HSE gives CaLaGaGe (Amm2) a formation energy of -0.8 eV atom⁻¹. MACE-MPA-0 (machine-learned potential) predicts that InAlB2N4 (I-42m) has a formation energy of -0.4 eV atom⁻¹. GGA-PBEsol gives LiMgAu8Zn2Ga4 (I4/mmm) a formation energy of -0.3 eV atom⁻¹. SevenNet-l3i5 (machine-learned potential) gives InAsO4 (P2_1/c) a formation energy of -1.3 eV atom⁻¹. Experiment gives InAsO4 (phase not stated) a formation enthalpy of -233.8 kcal/mol (298 K).